Computed values

With PBEsol+DMFT, we obtain for VSnS3Se [Ima2] (-1% biaxial strain in the (001) plane) a largest paramagnetic-state d-shell local moment at long times of 0.840 μ_B, a max. d-shell μ_inst of 1.915 μ_B and a m*/m_band of 1.774. Calculations on tetragonal ScPd4ZnGa2 [P4/mmm] (P4/mmm order with 100% unlike pairs) with PBEsol+DMFT yield a largest paramagnetic-state d-shell local moment at long times of 0.010 μ_B, a max. d-shell μ_inst of 0.705 μ_B and a m*/m_band of 1.012. Calculations on Co2NiSn [P4/mmm] (on the lattice of Co2NiGa) with PBEsol+DMFT yield a largest paramagnetic-state d-shell local moment at long times of 0.640 μ_B, a max. d-shell μ_inst of 1.491 μ_B and a m*/m_band of 1.990. Calculations on monoclinic VBr3 [C2/m] (on the lattice of VCl3) with PBEsol+DMFT yield a largest paramagnetic-state d-shell local moment at long times of 2.019 μ_B and a max. d-shell μ_inst of 2.345 μ_B. With PBEsol+DMFT, we obtain for FeNi2Ga [P4/mmm] (at 5 GPa) a largest paramagnetic-state d-shell local moment at long times of 2.028 μ_B and a max. d-shell μ_inst of 2.398 μ_B. Calculations on orthorhombic Ti2Cl3Br3 [Amm2] (+3% biaxial strain in the (010) plane) with PBEsol+DMFT yield a largest paramagnetic-state d-shell local moment at long times of 0.626 μ_B, a max. d-shell μ_inst of 1.447 μ_B and a m*/m_band of 1.779. With PBEsol+DMFT, we obtain for monoclinic Ti2WAl2 [C2/m] a largest paramagnetic-state d-shell local moment at long times of 0.143 μ_B, a max. d-shell μ_inst of 1.633 μ_B and a m*/m_band of 1.142. Calculations on Mn2CrGeS6 [R3] with PBEsol+DMFT yield a largest paramagnetic-state d-shell local moment at long times of 3.780 μ_B and a max. d-shell μ_inst of 3.931 μ_B. With PBEsol+DMFT, we obtain for tetragonal VW4Ge3 [I4/mcm] (-0.75% biaxial strain in the (001) plane) a largest paramagnetic-state d-shell local moment at long times of 0.159 μ_B, a max. d-shell μ_inst of 1.848 μ_B and a m*/m_band of 1.074. With PBEsol+DMFT, we obtain for FeNiGa2 [P4/mmm] a largest paramagnetic-state d-shell local moment at long times of 0.466 μ_B, a max. d-shell μ_inst of 1.760 μ_B and a m*/m_band of 1.572. Calculations on CsTiI3 [P63/mmc] (+1% biaxial strain in the (10-10) plane) with PBEsol+DMFT yield a largest paramagnetic-state d-shell local moment at long times of 1.818 μ_B and a max. d-shell μ_inst of 2.068 μ_B. With PBEsol+DMFT, we obtain for trigonal Sc3NiZn2 [P-3m1] (at 12 GPa) a largest paramagnetic-state d-shell local moment at long times of 0.060 μ_B, a max. d-shell μ_inst of 1.020 μ_B and a m*/m_band of 1.054.